Calculated properties

With DD-PBE0 on HSE06 geometries, we obtain for C_O–F_O in HfO2 (Pca2_1) (charge 0, spin 1/2, on the O site with 3 Hf at a mean 2.10 Å and the O site with 4 Hf at a mean 2.18 Å, about C1 symmetry, nucleus: O with 4 Hf at 2.14 to 2.25 Å, 2.53 Å from the atom with the most spin) (remark: this charge is never the stable one; the electron may be partly the host's own) a Fermi contact hyperfine coupling a_iso of ¹⁷O of -28.6 MHz, an anisotropic ¹⁷O hyperfine coupling constant b (A∥ = a + 2b) of -9.88 MHz and a ∫(ρ↑ − ρ↓) dV over the atom's Voronoi cell of 0.064 electrons.
Calculations on Y_Al–V_O in alpha-Al2O3 (R-3c) (charge -1, spin 1/2, about C1 symmetry, nucleus: O with 4 Al at 1.83 to 1.98 Å, 3.15 Å from the atom with the most spin) with DD-PBE0 on HSE06 geometries yield a Fermi contact hyperfine coupling a_iso of ¹⁷O of -41.4 MHz, an anisotropic ¹⁷O hyperfine coupling constant b (A∥ = a + 2b) of -3.88 MHz, an oxygen-17 quadrupole coupling constant (QCC) of 2.10 MHz and a ∫(ρ↑ − ρ↓) dV over the atom's Voronoi cell of 0.035 electrons.
Calculations on Ni_Zr in monoclinic ZrO2 (charge +2, spin 1, about C1 symmetry, nucleus: O with 3 Zr at 2.06 to 2.14 Å, 4.73 Å from the atom with the most spin) with DD-PBE0 on HSE06 geometries (remark: a lower, rearranged state exists) yield a Fermi contact hyperfine coupling a_iso of ¹⁷O of -4.42 MHz, an anisotropic ¹⁷O hyperfine coupling constant b (A∥ = a + 2b) of -6.03 MHz, an oxygen-17 quadrupole coupling constant (QCC) of -0.62 MHz and a ∫(ρ↑ − ρ↓) dV over the atom's Voronoi cell of 0.070 electrons.
Calculations on Sc_Hf–H_i in ordered Hf0.5Zr0.5O2 (Pc) (polar orthorhombic phase, Hf and Zr in alternate (001) planes, charge -1, spin 1/2, about C1 symmetry, nucleus: O with 1 H at 1.00 Å, 1 Sc at 2.16 Å, 1 Zr at 2.24 Å and 1 Hf at 2.28 Å, 3.42 Å from the atom with the most spin) with PBEsol on HSE06 geometries (remark: this charge is never the stable one) yield a Fermi contact hyperfine coupling a_iso of ¹⁷O of -68.9 MHz, an anisotropic ¹⁷O hyperfine coupling constant b (A∥ = a + 2b) of -8.39 MHz, an oxygen-17 quadrupole coupling constant (QCC) of -5.86 MHz and a ∫(ρ↑ − ρ↓) dV over the atom's Voronoi cell of 0.054 electrons.